Simulation summary

Crystal, Case, Method, Remark, Result
exit-channel complex of the gas-phase Si(OCH3)3(CH2CH2CH3) + SiF(OSiH3)3 → SiF(OCH3)2(CH2CH2CH3) + Si(OCH3)(OSiH3)3 reaction, singlet; second reactant: a molecular model of a fluoride; surface modeled: silica, ωB97X-D3(BJ), -, Si-O distance (bond that the reaction forms) 1.62 Å; Si-O Mayer bond order (bond that the reaction forms) 1.22
intermediate in the aqueous cleavage of the Si-O bond of Si(OH)2-O in the ring Si(OH)2O(Si(OH)2O)3 (a cluster model of SiO2) by water (helped by H3PO4), "3 further explicit waters, etchant at 1 mol/L, associative path; at this point: adduct", B3LYP-D4/C-PCM, -, Si-O distance (bond to the leaving group) 1.723 Å
first transition state for Si–O bond cleavage in SiF3-OSiH3 (SiO2 cluster model) by HCl in water, "3 further explicit waters, etchant at 1 mol/L, its parts already together, associative path; at this point: Si-O forms", B3LYP-D4/C-PCM, -, Si-O distance (bond to the leaving group) 1.595 Å; magnitude of the imaginary frequency 150 cm-1; Si-O distance (forming bond) 2.197 Å; angle between the forming bond and the bond to the leaving group 87 degrees
intermediate in the aqueous cleavage of the Si-O bond of Si(OH)3-OPO(OH)2 (a cluster model of phosphosilicate glass) by OH⁻, "3 further explicit waters, etchant at 1 mol/L, associative path; at this point: adduct", B3LYP-D4/C-PCM, -, Si-O distance (bond to the leaving group) 1.842 Å
the third intermediate in the aqueous cleavage of the Si-O bond of Si(NH2)(OH)2-OSiH3 (a cluster model of silicon oxynitride) by acid hydrolysis with H3O⁺, "3 further explicit waters, etchant at 1 mol/L, associative path; at this point: adduct", B3LYP-D4/C-PCM, -, Si-O distance (bond to the leaving group) 1.892 Å
the third intermediate in the aqueous cleavage of the Si-O bond of Si(OH)F2-OSiH3 (a cluster model of SiO2) by F⁻, "6 further explicit waters, etchant at 1 mol/L, associative path; at this point: adduct", B3LYP-D4/C-PCM, -, Si-O distance (bond to the leaving group) 1.806 Å
gaseous Si(O)MeCl⁻, "doublet, anion of: chloro(methyl)oxosilicon", ωB97X-D3(BJ), -, Si-O distance 1.554 Å; Si-C distance 1.910 Å; Si-Cl distance 2.201 Å; C-Si-Cl angle 99 degrees; C-Si-O angle 116 degrees; Cl-Si-O angle 115 degrees
third intermediate in the aqueous cleavage of the Si-O bond of SiF3-OSi(OH)3 (a cluster model of SiO2) by water (helped by NH3), "3 further explicit waters, etchant at 1 mol/L, associative path; at this point: adduct", B3LYP-D4/C-PCM, -, Si-O distance (bond to the leaving group) 1.717 Å
second intermediate in the aqueous cleavage of the Si-O bond of Si(OH)3-OSiH3 (a cluster model of SiO2) by HF with acetic acid, "3 further explicit waters, etchant at 1 mol/L, its parts already together, associative path; at this point: adduct", B3LYP-D4/C-PCM, a structure keeps a stray imaginary mode, Si-O distance (bond to the leaving group) 1.652 Å; Si-F distance (new bond) 1.706 Å; angle between the new bond and the bond to the leaving group 94 degrees
the first intermediate in the aqueous cleavage of the Si-O bond of Si(OSi(OH)3)F2-OSi(OH)3 (a cluster model of SiO2) by HF, "3 further explicit waters, etchant at 1 mol/L, associative path; at this point: adduct", B3LYP-D4/C-PCM, -, Si-O distance (bond to the leaving group) 1.661 Å
the second intermediate in the aqueous cleavage of the Si-O bond of Si(OH)2F-OSi(OH)3 (a cluster model of SiO2) by HF2⁻ with NH4⁺, "3 further explicit waters, etchant at 1 mol/L, its parts already together, associative path; at this point: adduct", B3LYP-D4/C-PCM, -, Si-O distance (bond to the leaving group) 1.927 Å
first transition state in the aqueous cleavage of the Si-O bond of Si(OSi(OH)3)2F-OSi(OH)3 (a cluster model of SiO2) by F⁻, "3 further explicit waters, etchant at 1 mol/L, associative path; at this point: Si-F forms", B3LYP-D4/C-PCM, -, Si-O distance (bond to the leaving group) 1.639 Å; magnitude of the imaginary frequency 157 cm-1; Si-F distance (forming bond) 2.080 Å; angle between the forming bond and the bond to the leaving group 85 degrees
fourth transition state in the aqueous cleavage of the Si-O bond of Si(OH)2-O in the ring Si(OH)2O(SiH2O) (a cluster model of strained SiO2) by OH⁻, "3 further explicit waters, etchant at 1 mol/L, associative path; at this point: Si-O breaks", B3LYP-D4/C-PCM, -, Si-O distance (bond to the leaving group) 2.136 Å; magnitude of the imaginary frequency 171 cm-1
third transition state in the aqueous cleavage of the Si-O bond of Si(OH)3-OSiH3 (a cluster model of SiO2) by water (helped by H2PO4⁻), "3 further explicit waters, etchant at 1 mol/L, associative path; at this point: Si-O breaks and H transfer", B3LYP-D4/C-PCM, -, Si-O distance (bond to the leaving group) 1.879 Å; magnitude of the imaginary frequency 606 cm-1
intermediate in the aqueous cleavage of the Si-O bond of Si(OSiH3)2(OH)-OSiH3 (a cluster model of SiO2) by water (helped by HF), "3 further explicit waters, etchant at 1 mol/L, associative path; at this point: adduct", B3LYP-D4/C-PCM, -, Si-O distance (bond to the leaving group) 1.653 Å
second transition state for Si–O bond breaking in SiO2 wet etching by aqueous F⁻ (cluster model Si(OH)F2-OSiH3), "1 further explicit water, etchant at 1 mol/L, associative path; at this point: Si-O breaks and H transfer", B3LYP-D4/C-PCM, -, Si-O distance (bond to the leaving group) 2.585 Å; magnitude of the imaginary frequency 181 cm-1
the first intermediate in the aqueous cleavage of the Si-O bond of Si(NH2)(OH)2-OSiH3 (a cluster model of silicon oxynitride) by acid hydrolysis with H3O⁺, "3 further explicit waters, etchant at 1 mol/L, associative path; at this point: adduct", B3LYP-D4/C-PCM, -, Si-O distance (bond to the leaving group) 1.640 Å
gas-phase reaction Si(CH3)3(OCH3) + Si(OH)2(OSiH3)2 → Si(CH3)3(OSi(OH)(OSiH3)2) + CH3OH, second reactant: a molecular model of a geminal silanol; surface modeled: silica, ωB97X-D3(BJ), -, Si-O distance (reacting bond in the first reactant) 1.66 Å; Si-O Mayer bond order (reacting bond in the first reactant) 1.12; Hirshfeld charge on the Si in the first reactant 0.43 e; H-O distance (reacting bond in the second reactant) 0.96 Å; H-O Mayer bond order (reacting bond in the second reactant) 0.93
second transition state in the aqueous cleavage of the Si-O bond of Si(OH)2-O in the ring Si(OH)2O(Si(OH)2O)2 (a cluster model of strained SiO2) by water, "3 further explicit waters, in pure water, associative path; at this point: Si-O breaks and H transfer", B3LYP-D4/C-PCM, -, Si-O distance (bond to the leaving group) 1.902 Å; magnitude of the imaginary frequency 341 cm-1
third intermediate in the aqueous cleavage of the Si-O bond of SiF2-O in the ring SiF2O(SiH2O)3 (a cluster model of SiO2) by HF with H3O⁺, "3 further explicit waters, etchant at 1 mol/L, its parts already together, associative path; at this point: adduct", B3LYP-D4/C-PCM, -, Si-O distance (bond to the leaving group) 1.765 Å
first transition state in the aqueous cleavage of the Si-O bond of Si(OH)3-OHf(OH)3 (a cluster model of a silicate of Hf) by water, "3 further explicit waters, in pure water, associative path; at this point: Si-O forms and H transfer", B3LYP-D4/C-PCM, -, Si-O distance (bond to the leaving group) 1.703 Å; magnitude of the imaginary frequency 405 cm-1; Si-O distance (forming bond) 1.905 Å; angle between the forming bond and the bond to the leaving group 85 degrees
first transition state in the aqueous cleavage of the Si-O bond of Si(OSi(OH)3)2F-OSi(OH)3 (a cluster model of SiO2) by OH⁻, "3 further explicit waters, etchant at 1 mol/L, associative path; at this point: Si-O forms and H transfer", B3LYP-D4/C-PCM, -, Si-O distance (bond to the leaving group) 1.653 Å; magnitude of the imaginary frequency 665 cm-1; Si-O distance (forming bond) 1.898 Å; angle between the forming bond and the bond to the leaving group 89 degrees
gaseous Si(OH)3, -, PBE0-D3(BJ), -, Si-O distance (centre to ligand) 1.640 Å; intrinsic atomic orbital charge on the central Si 1.36 e; Bader charge on the central Si 2.45 e
reactant complex of the gas-phase reaction Hf(CH3O)3Cp + SiH(NH2)3 → HfH(CH3O)2Cp + Si(NH2)3(OCH3), singlet; second reactant: a molecular model of a hydride on nitride; surface modeled: silicon nitride, ωB97X-D3(BJ), -, Si-O distance (bond that the reaction forms) 2.81 Å; Si-O Mayer bond order (bond that the reaction forms) 0.04